{"compound": "SiC", "space_group": "P63mc", "system": "N_Si at the C-core 90° Shockley partial in the basal plane, 4H polytype, Burgers vector 1/3⟨1-100⟩, line along ⟨11-20⟩, glide plane (0001), core structure: glide set, with the double-period reconstruction, one defect per 12.3 Å of line", "method": "r²SCAN", "distance from N to its nearest atom (in the bulk, charge +1) [Å]": 1.67, "Löwdin charge of N (in the bulk, charge +1) [e]": 0.05}
{"compound": "short-circuited Rh/o-Hf0.5Zr0.5O2/Rh heterostructure (polar Pca2_1 phase, all layers (111)-oriented)", "system": "6 cation planes thick, ordered alloy, fcc Rh strained to fit the film, abrupt single-domain model, polarization counted from cubic fluorite, with 1/2 O added and 1/2 H added for each outermost cation at its top interface, polarized toward the top interface, at the interface that the polarization points toward", "method": "r2SCAN+rVV10", "remark": "not checked against measurements", "distance from the film's outermost cations to the electrode's first plane [Å]": 3.16, "buckling of the electrode's first plane [Å]": 0.20, "Bader charge of the nearer half of the electrode [e/nm²]": 2.10, "mean Bader charge of the film's outermost H [e]": 0.19, "mean Bader charge of the film's outermost O [e]": -1.22, "greatest height of the film's H beyond its outermost cations [Å]": 2.34}
{"compound": "Mo3Si", "space_group": "Pm-3n", "system": "substitutional Na impurity at the Si site, element-rich limits at μi = μi(pure element) or where a vacancy formation energy reaches zero, other compounds neglected", "method": "optB86b-vdW on r2SCAN geometries", "remark": "not checked against measurements", "solution energy (Mo-rich, Na from bulk Na) [eV]": 3.36, "solution energy (Si-rich, Na from bulk Na) [eV]": 4.59}
{"compound": "C2H5OH on the adsorbate-free IrO2(110) surface", "system": "not dissociated, surface concentration 0.83E14 cm-2", "method": "rev-vdW-DF2", "remark": "the same calculation in r2SCAN+rVV10 missed its lab check; the thin slab distorts; at best metastable, as a reacted form is lower in r2SCAN+rVV10", "adsorption energy (negative if bound) [eV]": -2.28}
{"compound": "bare Ir(111)", "system": "band of the bend of IrH bonded to 9 Ir (2 modes per cell) at the reacting site before the step Cl* + H* → HCl (earlier: HCl dissociates at a bond to H), 1.0 nm² cell", "method": "rev-vdW-DF2", "remark": "such values missed their lab check in r2SCAN+rVV10", "harmonic wavenumber (intensity-weighted mean) [cm-1]": 426}
{"compound": "[Hg(CH2N5)2(H2O)2](aq)", "system": "distorted seesaw, singlet, ligand bound by 2 ring N; ligand, in any protonation state: 5-aminotetrazolate", "method": "B3LYP-D4/C-PCM with no outer waters", "highest harmonic wavenumber [cm-1]": 3823}
{"compound": "OSG network (SiCOH) of composition Si30C10O55H30 with a third as many CH3 groups as silicon atoms", "system": "reaction Si-CH3 + H2S → Si-SH + CH4 of one molecule with one Si-CH3 bond, mean value for 3 representative bonds", "method": "r2SCAN on r2SCAN+rVV10 geometries", "remark": "barely checked against measurements; the glass is a bond-switching model; probably about 0.2 eV too low, to judge by coupled cluster on molecules; at some sites the saddle has a second imaginary mode", "transition-state energy (relative to the free gas and the empty glass) [eV]": 2.62, "activation barrier (from the molecule's lowest state beside the bond) [eV]": 2.78}
{"compound": "indium gallium oxide (amorphous, 1 In per 2 Ga)", "system": "O atom (neighbours Ga at 1.85 Å (which has 4 O), Ga at 1.89 Å (4 O), Ga at 2.05 Å (5 O); 2.8 Å from the defect) at an O vacancy (charge +2; the missing O was bonded to 1 In and 2 Ga; nearest metals In at 2.1 Å, Ga at 2.2 Å, Ga at 2.4 Å, Ga at 3.0 Å and Ga at 3.7 Å), 1 eV smearing, energy calibration from the experimental ZnO peak position", "method": "r2SCAN with a full core hole", "remark": "not checked against measurements; a learned potential made the glass; includes a lasting rearrangement of the glass", "peak cross-section of the O K-edge absorption (1st of 4 peaks) [Mb]": 1.07, "peak cross-section of the O K-edge absorption (2nd of 4 peaks) [Mb]": 0.62, "peak cross-section of the O K-edge absorption (3rd of 4 peaks) [Mb]": 0.56, "peak cross-section of the O K-edge absorption (4th of 4 peaks) [Mb]": 0.46}
{"compound": "gallium zinc oxide (amorphous, 2 Ga per 1 Zn)", "system": "H atom (neighbours Ga at 1.60 Å (which has 3 O), Zn at 1.91 Å (3 O); nearest O at 2.66 and 2.72 Å) at an O vacancy holding one H (charge +1; as H on metal; the missing O was bonded to 2 Ga and 2 Zn; nearest metals Ga at 2.2 Å, Zn at 2.4 Å, Ga at 2.4 Å, Zn at 2.6 Å and Ga at 3.5 Å)", "method": "r²SCAN", "remark": "such values missed their lab check, which had only other elements; a learned potential made the glass", "quadrupole coupling C_Q of ²H [MHz]": 0.069, "field-gradient asymmetry η": 0.26}
{"compound": "cubic ZnSe", "system": "interstitial H atom, charge state +1, free-carrier scattering neglected, defect concentration 1 × 10²⁰ cm⁻³", "method": "HSE06 (partly with r2SCAN force constants) + T-matrix and Boltzmann transport", "remark": "the same calculation in r2SCAN missed its lab check on dopants that give free carriers; the defect's scattering is probably a little low; rough, as an atom is too loosely held to be harmonic", "lattice thermal conductivity at 300 K (with only the defect's force-constant change, as if it had no mass) [W/(m K)]": 9.91}
{"compound": "cubic Y2O3", "space_group": "Ia-3", "system": "F on O's site next to Si on Y's site, charge +2, C1 symmetry, local vibrational mode: the highest of 4, mainly a stretch of O-Si", "method": "r²SCAN", "remark": "its lab check passed, but had no case like this", "isotope shift of the harmonic wavenumber (³⁰Si in place of ²⁸Si at the defect's Si) [cm-1]": -10.8, "isotope shift of the harmonic wavenumber (¹⁸O in place of ¹⁶O at an O 1.68 Å from the defect's Si) [cm-1]": -22.9}
{"compound": "In-Ga-Zn oxide (amorphous, 3:2:1 metal atomic ratio)", "system": "In atom (bonded to 6 O; to 5 O without the defect; 2.99 Å from the defect) at an O vacancy (charge +2; the missing O was bonded to 4 In; nearest metals In at 2.2 Å, In at 2.4 Å, In at 2.5 Å, In at 2.5 Å and In at 3.0 Å)", "method": "r²SCAN", "remark": "not checked against measurements; a learned potential made the glass; without the cell's charged background, about 0.2 eV higher per unit of positive charge; with the core hole its sign may differ", "initial-state In 1s binding-energy shift (relative to its element's mean in the defect-free film) [eV]": -0.31, "initial-state In 1s binding-energy shift (relative to the same atom without the defect) [eV]": -0.50}
{"compound": "the reaction N2O* → N2* + O* on Ru(0001) precovered with 0.6 cymene per nm²", "system": "1.59 nm² cell, cymene: p-cymene", "method": "rev-vdW-DF2", "remark": "this method missed its lab check on clean surfaces' barriers; any barrier to entering the layer is left out", "energy of the transition state relative to the gas-phase reactant [eV]": -1.20}
{"compound": "monoclinic (P21/c) Hf0.5Zr0.5O2 with Ho on 18.8% of the cation sites and compensating vacancies on 4.69% of the O sites", "system": "stress-free, one quasi-random Hf13Zr13Ho6O61 cell", "method": "HSE06 on r2SCAN+rVV10 geometries", "remark": "not checked against measurements; the polar phase is strongly distorted; a more distorted form of the stress-free polar phase is lower; 4f levels left out", "highest filled level relative to the polar Pca21 phase's (aligned at the anions) [eV]": -0.06, "lowest empty level relative to the polar Pca21 phase's (aligned at the anions) [eV]": -0.14}
{"compound": "chlorinated rutile TiO2(110), with 2.6 terminal Cl and 2.6 bridging Cl per nm²", "system": "recoil ejection of TiCl from the surface, 23.34 eV center-of-mass recoil of TiCl along the outward normal, with its Ti atom 2.21 Å below the highest atom and 5 Ti-O bonds to the substrate, cell area 1.15 nm², T = 0 K, one trajectory", "method": "r2SCAN molecular dynamics", "greatest force pulling the TiCl back [eV/Å]": 9.31, "rise of the TiCl at the greatest force [Å]": 1.70, "angle of its flight from the normal (as the TiCl comes clear) [degrees]": 16, "kinetic energy of its lateral motion (as the TiCl comes clear) [eV]": 0.14, "kinetic energy of its rotation and vibration (as the TiCl comes clear) [eV]": 0.06, "kinetic energy of the slab (as the TiCl comes clear) [eV]": 3.68}
{"compound": "CH3CH2CH2CH3 adsorbed on Al/Ru-terminated RuAl(110)", "method": "rev-vdW-DF2", "zero-point energy change on adsorption [eV]": -0.05, "net Bader charge on the adsorbate [e]": 0.01, "work function change on adsorption (one adsorbate per 1.01 nm²) [eV]": -0.60, "highest harmonic wavenumber of the adsorbate [cm-1]": 3024}
{"compound": "the reaction Ti(CH3)2Cp2* + H* → Ti(CH3)2(Cp)* + CpH* on Si-terminated C54-TiSi2(111) precovered with 13.2 H per nm²", "system": "1.82 nm² cell", "method": "harmonic transition-state theory on r2SCAN+rVV10//rev-vdW-DF2", "remark": "the same calculation in rev-vdW-DF2 missed its lab check on clean surfaces' barriers; the surface itself rearranges; the layer rearranges into a lower form than its reference; the layer has a lower arrangement that the search missed; the search may have missed a lower arrangement of the layer; may include a further rebuilding of the surface; only an estimate, as no saddle converged; may be too fast, as any rise to the separated fragments isn't counted", "log10 of the forward rate constant in s⁻¹ (200 °C, per site at unit coverages)": -4.7, "log10 of the forward rate constant in s⁻¹ (300 °C, per site at unit coverages)": -1.5, "log10 of the forward rate constant in s⁻¹ (400 °C, per site at unit coverages)": 0.8}
{"compound": "reaction Al(CH3CH(CH2)CH3)(CH3O)* → Al(CH3CH(CH2)CH3)* + CH3O* on Al-terminated D023-ZrAl3(110)", "method": "harmonic transition-state theory on RPBE//rev-vdW-DF2", "log10 of the forward rate constant in s⁻¹ (200 °C)": 5.8, "log10 of the forward rate constant in s⁻¹ (300 °C)": 6.9, "log10 of the forward rate constant in s⁻¹ (400 °C)": 7.7, "log10 of the backward rate constant in s⁻¹ (300 °C, per site at unit coverages)": 8.0}
{"compound": "indium zinc oxide (amorphous, 1 In per 2 Zn)", "system": "O atom (bonded to 2 In and 2 Zn; 3.20 Å from the defect) at interstitial H (charge -1; as a hydroxyl; nearest metals Zn at 2.4 Å, In at 2.5 Å, Zn at 2.6 Å, In at 2.7 Å and Zn at 2.7 Å)", "method": "LAK on r2SCAN geometries", "remark": "such values missed their lab check; a learned potential made the glass; it may ionize in a larger cell; metals trap two of the electrons, and in HSE06 such forms are almost never as stable as charge +1", "quadrupole coupling C_Q of ¹⁷O [MHz]": 2.25}
{"compound": "amorphous In-Ga-Zn oxide (In:Ga:Zn = 1:1:4)", "system": "O atom (bonded to 1 Ga and 3 Zn; 3.05 Å from the defect) at an O vacancy holding one H (charge +1; as H on metal; the missing O was bonded to 1 In and 3 Zn; nearest metals Zn at 1.8 Å, Zn at 1.8 Å, Zn at 2.0 Å, In at 2.4 Å and Ga at 3.6 Å)", "method": "r²SCAN", "remark": "not checked against measurements; a learned potential made the glass; without the cell's charged background, about 0.2 eV higher per unit of positive charge; with the core hole its sign may differ", "initial-state O 1s binding-energy shift (relative to its element's mean in the defect-free film) [eV]": 0.38, "initial-state O 1s binding-energy shift (relative to the same atom without the defect) [eV]": 0.06}
{"compound": "solid Sr(C5Me5)2(thf)2", "system": "crystal of discrete molecules packed in C2/c, 4 f.u. in the primitive cell", "method": "rev-vdW-DF2", "lowest optical phonon wavenumber at Γ [cm-1]": 18}
{"compound": "dissociation of adsorbed SiI2N(CH3)2 to adsorbed N(CH3)2 and SiI2 on Si-terminated HfSi(210) (lattice constants b < c < a)", "method": "RPBE//rev-vdW-DF2", "remark": "only an estimate, as no saddle converged", "activation barrier from the adsorbed reactant [eV]": 0.45}
{"compound": "isolated slab with 6 metal-atom layers built from bulk ferroelectric Pca21 Hf0.5Zr0.5O2 in the (010) orientation", "system": "c as the polar axis, Hf layers alternating with Zr layers, each surface carrying 4 adsorbed H2O per 27 Å²", "method": "one-shot HSE06 on r2SCAN+rVV10 orbitals and geometries", "remark": "the same calculation in r2SCAN+rVV10 missed its lab check; the bare film is only metastable", "energy change from the bare film (per H2O taken up, negative if favorable) [eV]": -1.032}
{"compound": "gaseous SiH2(N(CH3)2)(OOH)", "method": "ωB97X-D3(BJ)", "dipole moment [D]": 1.14}